With rVV10, we obtain for W2MoS6 [Cm, monoclinic] a lowest optical phonon frequency at Γ (imaginary shown as negative) of 104.8 cm⁻¹. Calculations on Ti4CO [P2/m, monoclinic] with DFT-PBEsol yield an E_f of -1.31 eV/atom. Calculations on Cs2SeSO5 [P1] with DFT-r2SCAN yield a volume per atom of 24.2 A^3/atom. Calculations on Ba3Ti2O7 [Fmm2, orthorhombic] (at a pressure of 7.5 GPa) with DFT-r2SCAN yield an ε_s of 344.1. With PET-OMAD-S+D3(BJ) (machine-learned potential), we obtain for CdZn2HgSeTe3 [Cm, monoclinic] a volume per atom of 28.5 A^3/atom. With DFT-r2SCAN, we obtain for MgZn2SeTe2 [P3m1, trigonal] (ε_[0001] = +2.4%, uniaxial) a volume per atom of 28.4 A^3/atom. With DFT-r2SCAN, we obtain for VPd2Ag [Fmmm, orthorhombic] a volume per atom of 15.2 A^3/atom. With SG4, we obtain for Zn5Cu4 [I4/mmm, tetragonal] an E_f of -0.08 eV/atom. With DFT (LDA), we obtain for Y6C3Se2S [C2/m, monoclinic] ((001)-plane biaxial strain: +1.5%) a calculated energy band gap of 0.00 eV. Calculations on Ga3BP3Sb [Amm2] (on the lattice of Al3BP3Sb) with DFT-r2SCAN (remark: doubtful) yield an ε_s of 12.2. Calculations on Ti2PdNi3Al2 [P-4m2, tetragonal] (strained +4.5% in shear between [001] and [100]) with AM05 yield an average DOS within approximately ±0.2 eV of the Fermi level of 0.788 states/eV per atom, a ΔE vs. the undeformed cell of 6.827 meV atom⁻¹ and a shear stress τ of 3.960 GPa. With DFT-PBEsol, we obtain for In2Ga2AlSb5 [I-4m2] (remark: doubtful: the gap is so narrow that the bands may be crossed or inverted) a calculated energy band gap of 0.03 eV.